(100) slab in vacuum with 8 cation layers cleaved from bulk rock-salt MgO (space group Fm-3m), 2×2 cell, with 1 × (O replaced by 2 Cl) on each face per 35 Å² cell by PBEsol on r2SCAN+rVV10 geometries (remark: not checked against measurements) → surface energy σ (mean of both faces, relative to the crystal and free HCl and H2O at 0 K) 0.87 J/m2, energy relative to the bulk rock salt (Fm-3m) phase and free HCl and H2O at 0 K 119.2 meV per cation, surface reaction energy for HCl on the bare film, per O swapped for 2 Cl with H2O eliminated (negative if downhill) -0.282 eV, magnitude of the vacuum-level offset between the two faces 0.00 eV
free-standing α-Al2O3(11-20) slab (corundum, R-3c) with 2 cation layers, indices in the a, b, c = 4.8, 4.8, 13.0 Å setting, adsorbate-free by HSE06 on r2SCAN+rVV10 geometries (remark: not checked against measurements; it may have no barrier to the lower form; only metastable) → surface energy σ (mean of both faces) 2.02 J/m2, energy relative to the bulk α (corundum, R-3c) phase 1118.0 meV per cation, magnitude of the vacuum-level offset between the two faces 0.00 eV
substrate-free ZrO2 film 8 cation layers thick, cut parallel to the (001) plane of the monoclinic P21/c crystal, 27 Å² surface cell, 2 × (one O swapped for 2 F) on each of the top and bottom faces by PBEsol on r2SCAN+rVV10 geometries (remark: not checked against measurements) → surface energy σ (mean of both faces, relative to the crystal and free HF and H2O at 0 K) -0.91 J/m2, excess energy over the bulk monoclinic (P21/c) polymorph and free HF and H2O molecules at 0 K -191.4 meV per cation, surface reaction energy for HF on the bare film, per O swapped for 2 F with H2O eliminated (negative if downhill) -2.065 eV, magnitude of the vacuum-level offset between the two faces 0.00 eV
free-standing (211) slab of antipolar orthorhombic (Pbca) HfO2 with 4 cation layers, indices in the a, b, c = 10.0, 5.2, 5.0 Å setting, adsorbate-free by one-shot HSE06 on r2SCAN+rVV10 orbitals and geometries (remark: not checked against measurements) → surface energy σ (mean of both faces) 1.24 J/m2, energy above the bulk monoclinic (P21/c) polymorph 489.3 meV per cation, bulk energy of the parent phase with respect to monoclinic P21/c bulk 56.9 meV per cation
free-standing rutile (P42/mnm) GeO2(110) slab with 4 cation layers, biaxially strained by -2%, no adsorbates by LDA on r2SCAN+rVV10 geometries (remark: not checked against measurements) → surface energy σ (mean of both faces, relative to the equally strained crystal) 1.25 J/m2, energy relative to the bulk rutile (P42/mnm) phase without strain 365.7 meV per cation, energy of the equally strained crystal that it was cut from relative to the bulk rutile (P42/mnm) phase without strain 30.4 meV per cation, magnitude of the vacuum-level offset between the two faces 0.00 eV
a free-standing (011) film of 4 cation layers cut from polar orthorhombic (Pca21) Hf0.5Zr0.5O2, polar axis c, Hf and Zr in alternate planes, with 1 × (F⁻ added on the positive face and O replaced by F on the negative face) per 37 Å² cell by r2SCAN on r2SCAN+rVV10 geometries (remark: not checked against measurements) → surface energy σ (mean of both faces, relative to the crystal and free HF and H2O at 0 K) 0.86 J/m2, excess energy over the bulk monoclinic (P21/c) polymorph and free HF and H2O molecules at 0 K 558.4 meV per cation, bulk energy of the parent phase with respect to monoclinic P21/c bulk 54.6 meV per cation, formation energy per surface charge pair from the bare film and HF, with H2O as byproduct (negative values are favorable) -4.290 eV, electron potential energy in vacuum outside the positive polar surface minus that outside the negative one 1.88 eV
unsupported (100) thin film of β-phase (C2/m) Ga2O3 with a thickness of 6 cation layers, 12.2 × 3.0 × 5.8 Å cell setting, 2×1 lateral supercell, uptake of 2 H2O per 35 Å² of each surface by r2SCAN+rVV10 (remark: this method missed its lab check) → surface energy σ (mean of both faces, relative to the crystal and free H2O at 0 K) 0.14 J/m2, adsorption energy per H2O relative to the bare film (negative if favorable) -0.829 eV
a free-standing (100) film of 3 cation layers cut from body-centred tetragonal (P42/mnm) GaN, indexed on a 5.5 × 5.5 × 3.2 Å cell, bare by r2SCAN on r2SCAN+rVV10 geometries (remark: not checked against measurements) → surface energy σ (mean of both faces) 1.27 J/m2, energy relative to bulk wurtzite (P63mc) 573.9 meV per cation, energy of the crystal that it was cut from relative to the bulk wurtzite (P63mc) phase 112.8 meV per cation, magnitude of the vacuum-level offset between the two faces 0.00 eV
unsupported (001) thin film of brookite-phase TiO2 with 7 cation layers, indices in the a, b, c = 9.2, 5.4, 5.1 Å setting, adsorbate-free by LDA on r2SCAN+rVV10 geometries (remark: not checked against measurements) → surface energy σ (mean of both faces) 1.33 J/m2, magnitude of the vacuum-level offset between the two faces 0.00 eV
orthorhombic zirconium disilicide (ZrSi2) (Cmcm, No. 63), (131)-oriented surface, outer planes as cut: Si/Zr/Si2/ZrSi at depths of 0.0/0.1/0.2/0.4 Å, axes: 3.7 × 14.8 × 3.7 Å by optB88-vdW//rev-vdW-DF2 (remark: not checked against measurements) → surface energy σ 1.63 J/m2
PtSi (Pnma), (001) surface, outer planes as cut: Si/Si/Pt/Pt at depths of 0.0/1.0/1.7/2.3 Å, axes: 5.7 × 3.6 × 6.0 Å by rev-vdW-DF2 (remark: not checked against measurements) → surface energy σ (at mid-range chemical potentials) 1.98 J/m2, surface energy σ (Si-poor limit) 2.18 J/m2, surface energy σ (Si-rich limit) 1.77 J/m2
freestanding (10-10)-oriented film of wurtzite ZnO (P63mc, 6 cation layers thick), 2×1 in-plane cell, uptake of 2 HF per face per 34 Å² by PBEsol on r2SCAN+rVV10 geometries (remark: not checked against measurements) → surface energy σ (mean of both faces, relative to the crystal and free HF at 0 K) -0.35 J/m2, relative energy (bulk P63mc wurtzite plus free HF at 0 K set to zero) -60.5 meV per cation, adsorption energy per HF relative to the bare film (negative if favorable) -1.411 eV
tetragonal titanium trialuminide (Al3Ti) (I4/mmm, No. 139), (103)-oriented surface, outer planes as cut: Al/Ti/Al/Al at depths of 0.0/0.6/1.1/1.7 Å, axes: 3.8 × 3.8 × 8.6 Å by r2SCAN+rVV10//rev-vdW-DF2 (remark: not checked against measurements) → surface energy σ (at mid-range chemical potentials) 2.54 J/m2
freestanding (0001)-oriented film of wurtzite AlN (P63mc, 4 cation layers thick), 2×2 lateral cell of 33 Å², positive face decorated with OH⁻ and negative face with H⁺, 3 per face per cell by PBEsol on r2SCAN+rVV10 geometries (remark: not checked against measurements) → surface energy σ (mean of both faces, relative to the crystal and free H2O at 0 K) -0.14 J/m2, relative energy (bulk P63mc wurtzite plus free H2O at 0 K set to zero) -35.8 meV per cation
isolated slab of 8 cation layers cleaved from bulk Fm-3m fluorite CeO2 parallel to (111), unpassivated by LDA on r2SCAN+rVV10 geometries (remark: not checked against measurements) → surface energy σ (mean of both faces) 1.02 J/m2, energy relative to the bulk cubic (fluorite, Fm-3m) phase 203.3 meV per cation, magnitude of the vacuum-level offset between the two faces 0.00 eV
orthorhombic nickel monosilicide (NiSi) (Pnma, No. 62), (110)-oriented surface, outer planes as cut: Si/Si/Ni2/Si at depths of 0.0/0.4/0.9/1.4 Å, axes: 5.2 × 3.4 × 5.6 Å by rev-vdW-DF2 (remark: not checked against measurements) → surface energy σ (at mid-range chemical potentials) 1.84 J/m2, surface energy σ (Si-poor limit) 1.93 J/m2, surface energy σ (Si-rich limit) 1.76 J/m2
tetragonal molybdenum disilicide (MoSi2) (I4/mmm, No. 139), (211)-oriented surface, outer planes as cut: Mo/Si/Si/Mo at depths of 0.0/0.5/0.9/1.4 Å, axes: 3.2 × 3.2 × 7.9 Å by RPBE//rev-vdW-DF2 (remark: not checked against measurements) → surface energy σ (at mid-range chemical potentials) 2.68 J/m2
Rh2Si (Pnma), (101) surface, outer planes as cut: Rh/Rh/Si/Si at depths of 0.0/0.2/0.5/1.5 Å, axes: 5.5 × 3.9 × 7.4 Å by optB88-vdW//rev-vdW-DF2 (remark: not checked against measurements) → surface energy σ 2.36 J/m2
cubic copper (Cu) (Fm-3m, No. 225), (221)-oriented surface, miscut from (111), without reconstruction by RPBE on rescaled PBEsol geometries (remark: not checked against measurements) → surface energy σ 1.23 J/m2; vs observed: Cu (Fm-3m): mean surface energy 1.725 J/m²
orthorhombic titanium monosilicide (TiSi) (Pnma, No. 62), (201)-oriented surface, outer planes as cut: Si/Si/TiSi/Ti at depths of 0.0/0.3/0.9/1.5 Å, axes: 6.5 × 3.6 × 5.0 Å by rev-vdW-DF2 (remark: not checked against measurements) → surface energy σ (at mid-range chemical potentials) 2.37 J/m2, surface energy σ (Si-poor limit) 2.46 J/m2, surface energy σ (Si-rich limit) 2.29 J/m2
cubic scandium trialuminide (Al3Sc) (Pm-3m, No. 221), (210)-oriented surface, outer planes as cut: Al2/AlSc/Al2/AlSc at depths of 0.0/0.9/1.8/2.7 Å by RPBE//rev-vdW-DF2 (remark: not checked against measurements) → surface energy σ (at mid-range chemical potentials) 1.39 J/m2